DFT results

Compound, Case, Theory, Remark, Pair binding energy for Al(Hf)⁻ + Mg(Hf)⁰ -> (Al(Hf)–Mg(Hf))⁻ (> 0 is attractive) [eV]
monoclinic hafnium oxide, substitutional Mg impurity at the Hf site adjacent to a substitutional Al impurity at the Hf site, PBE0, the host may rearrange around Al_Hf–Mg_Hf(-1), 1.10